Calculated properties

MnIn12 (space group Im-3, cubic), under 3 GPa
functional: DFT (PBEsol)
electronic density of states near the Fermi level (within about 0.4 eV): 0.503 states/eV per atom
spin polarisation in the vicinity of the Fermi level: -17.66 %
maximum site-projected spin moment: 3.242 μ_B

MnTiCl6 (space group R-3), +1.12% shear strain between [11-20] and [0001]
functional: HSE06 hybrid DFT
net magnetic moment μ: 0.62 Bohr magnetons per atom

BaCaSbH (space group P6_3mc, hexagonal)
functional: GW (G₀W₀@HSE06)
calculated bandgap energy: 2.78 eV

YNbSe4 (space group C2/c, monoclinic), biaxial ε_∥ = +2.25%, (100) plane
functional: HSE06 hybrid DFT
calculated bandgap energy: 0.62 eV

SrCo2SiGe (space group I4mm, tetragonal)
functional: HSE06 hybrid DFT
remark: doubtful: a missing or small moment may come from starting with too little spin, or none; without LO-TO splitting
highest optical phonon frequency at Γ: 400 cm^-1

NaBe4P3 (space group R-3m, rhombohedral)
functional: B3LYP
calculated bandgap energy: 2.13 eV

Hf6C2B (space group P-31m, trigonal), ordered P-31m structure with 33% unlike-atom pairs
functional: MS0
remark: doubtful: it includes the strain energy of another functional's geometry
formation energy per atom: -0.49 eV atom⁻¹

Sr2HfTiSe6 (space group P4mm, tetragonal)
functional: r2SCAN meta-GGA
formation energy per atom: -1.60 eV atom⁻¹